{"formula": "Fe5Co4Al", "sg": "P4/nmm", "xc": "r2SCAN", "in-plane strain for the best simple symmetry-conserving match to (001)-oriented GaAs [%]": 0.0}